Calculated properties

| Crystal | Space group | Case | Theory | Remark | Directionally averaged hole effective mass (harmonic mean) [m0] |
|---|---|---|---|---|---|
| orthorhombic BaTeBr | No. 71 | - | DFT-PBEsol | doubtful | 0.913 |
| tetragonal Na2SrCdSb2 | No. 115 | - | AK13 | doubtful | 0.580 |
| ordered InSe0.5S0.5 | - | two-dimensional crystal | DFT-r2SCAN | - | 3.823 |
| trigonal W2MoSe4Te2 | No. 156 | +1.5% (0001) biaxial strain | SCAN | - | 0.895 |
| C12H14N4O6Cd | P-1 | - | DFT-r2SCAN | doubtful | 2.833 |
| monoclinic LaYSi2O7 | No. 15 | C2 ordering, 33% unlike pairs | DFT-r2SCAN | doubtful | 2.109 |
| rhombohedral Bi6O8Te | No. 148 | - | DFT-PBEsol | doubtful | 2.027 |
| monoclinic C7H4Br2O | No. 11 | +3% (010) biaxial strain | DFT (LDA) | - | 1.615 |